Simulation summary

With RPBE//r2SCAN+rVV10, we obtain for the reaction O-SiHCl2* + H → O-SiHCl* + HCl (ligand's removal by a hydrogen atom; following O-H* + SiHCl3 → O-SiHCl2* + HCl; the grafted Si is bonded to one O of the surface) on α-cristobalite SiO<sub>2</sub>(101) with a single-silanol density of 4.9 nm⁻² (simulation cell of area 1.63 nm²) (remark: not checked against measurements) a reaction energy (from the separated reactants to the separated products) of 0.03 eV, a reaction energy (from the separated reactants to the adsorbed products, before desorption) of 0.00 eV and a desorption energy of the gaseous product of 0.03 eV.
With rev-vdW-DF2, we obtain for the reaction SiH2F* → SiH2* + F* on Si-terminated NbSi2(10-12) (remark: not checked against measurements) a reaction energy (each species adsorbed separately) of -0.14 eV.
With rev-vdW-DF2, we obtain for the reaction Al(C2H5)(MeCp)* → Al(MeCp)* + C2H5* on Al/Sc-terminated Al3Sc(111) (remark: this method puts whole depositions too far uphill) a reaction energy (each species adsorbed separately) of -0.14 eV.
With RPBE//r2SCAN+rVV10, we obtain for the etch step *MoF3 + *F → MoF4(g) (the Mo is an adatom, and takes F from the terrace) on Mo(110) + 0.9 F nm⁻² (terrace) (cell area 1.12 nm²) (remark: not checked against measurements; a structure isn't fully relaxed) a reaction energy (to the adsorbed product in its lowest form found) of -0.28 eV.